First-principles data

We ran SCAN on L12-ordered Fe3Pt (biaxial ε∥ = -1.5%, (111) plane) and found that its net magnetic moment is 2.32 μB per atom. In the lab, unstrained Fe3Pt (Cu3Au type, Pm-3m) shows a saturation moment per atom of 2.24 μB (0 K, ordered state).
We ran SevenNet-0 (machine-learned potential) on BeCdGe2Sb4 in I-4 and found that its formation energy is 0.06 eV per atom.